DFT results

When ordered AlP0.25As0.5Sb0.25 (No. 6) ([001] axis strained uniaxially by +0.8%) is calculated with GFN1-xTB (tight binding), the ΔE vs. the undeformed cell is 0.336 meV per atom and the uniaxial stress (+ tensile, − compressive) is 0.601 GPa. We ran SevenNet-l3i5+D3(BJ) (machine-learned potential) on PbCd4S4Se (No. 119) (+1.5% (100) biaxial strain) and found that its ΔE vs. the undeformed cell is 2.391 meV per atom and its average in-plane stress (tensile positive) is 0.932 GPa. We ran revPBE on CdZn5O6 (No. 8) (-1.2% (100) biaxial strain) and found that its ΔE vs. the undeformed cell is 2.525 meV per atom and its average in-plane stress (tensile positive) is -2.511 GPa. We ran PBEsol on ordered W0.5Mo0.5O3 (No. 103) ((001)-plane biaxial strain: -2.4%, cell clamped out of plane) (remark: doubtful) and found that its ΔE vs. the undeformed cell is 8.833 meV per atom. When periclase (MgO) (+1.2% (111) biaxial strain) is calculated with PET-OMAD-S (machine-learned potential), the ΔE vs. the undeformed cell is 3.273 meV per atom and the average in-plane stress (tensile positive) is 4.545 GPa. We ran PW91 on PbGeCSi (No. 156) (-3.6% (0001) biaxial strain) (remark: doubtful: it includes the strain energy of another functional's geometry) and found that its ΔE vs. the undeformed cell is 58.16 meV per atom. We ran LDA on MoSSe (No. 187) ((0001)-plane biaxial strain: +3%, cell clamped out of plane) and found that its ΔE vs. the undeformed cell is 24.88 meV per atom and its average in-plane stress (tensile positive) is 7.249 GPa. When ordered In0.25Ga0.25Al0.5As0.25Sb0.75 (No. 6) ([010] axis strained uniaxially by -1%) is calculated with r²SCAN, the ΔE vs. the undeformed cell is 0.789 meV per atom and the uniaxial stress (+ tensile, − compressive) is -0.865 GPa.